Sr2NBr [R3m]; r2SCAN; electron band mass: 0.28 m_0
Ba6MoWO12 [R-3, No. 148]; PBEsol (remark: doubtful); electron band mass: 1.57 m_0
BaPb2SnTe4 [P2/m]; optPBE-vdW (remark: doubtful); electron band mass: 0.15 m_0
Cd5STe2Se2 [P1, No. 1]; PBEsol; electron band mass: 0.06 m_0
Ba3BeN2O [P4/mmm, No. 123]; HSE06; electron band mass: 0.50 m_0
GaAlPSb [Pmm2, No. 25]; TM; electron band mass: 0.16 m_0
Ba3SSe2 [Immm]; r2SCAN (remark: doubtful); electron band mass: 0.43 m_0
Au3TaSe2Te2 [Cmm2, No. 35]; LDA; electron band mass: 0.22 m_0
CdZnSi2P4 [I-4, No. 82]; AM05; electron band mass: 0.46 m_0
Rb2KIrO6 [Fm-3m]; MS0; electron band mass: 1.32 m_0
SrPbSO6 [P312, No. 149]; TASK; electron band mass: 0.61 m_0
Cs2SbOF5 [I4mm]; r2SCAN; electron band mass: 0.77 m_0
Mg3Al2Se6 [R3]; optPBE-vdW; electron band mass: 0.23 m_0
In2As2STe5 [R3m, No. 160]; r2SCAN (remark: doubtful: the gap is so narrow that the bands may be inverted); electron band mass: 0.19 m_0
MgZn4S4Se [Imm2, No. 44]; optPBE-vdW; electron band mass: 0.17 m_0
ordered AlAs0.25Sb0.75 [P3m1, No. 156]; LDA; electron band mass: 0.12 m_0
Rb6Te2SeS [P3, No. 143]; r2SCAN+SOC (remark: doubtful); electron band mass: 0.49 m_0
In2Al4As3PSb2 [C2]; r2SCAN; electron band mass: 0.11 m_0
Sr2OIBr [Ima2]; LDA; electron band mass: 0.30 m_0
Cu2ZnSiSe2Te2 [Fmm2]; HISS; electron band mass: 0.25 m_0
CsRb2AuC4N4 [Cc, No. 9]; r2SCAN+D3(BJ)-ATM; electron band mass: 2.31 m_0
Ba3B2Hf3O12 [P-62m, No. 189]; PBEsol; electron band mass: 0.65 m_0
TiS2Br2 [C2/m, No. 12]; r2SCAN+D3(BJ) (remark: doubtful); electron band mass: 2.55 m_0
Cd4SSe2Te [R3m, No. 160]; HISS; electron band mass: 0.14 m_0